{"formula": "Li adsorbed on free-standing monolayer 1T-SnS₂", "xc": "DFT-HSE06", "remark": "such sites, shapes and spins missed their lab check", "Li atom height h relative to the outer atomic plane of the sheet at charge -1 [Å]": 0.87, "atomic charge of Li by Bader partitioning, total charge -1 [e]": 0.89}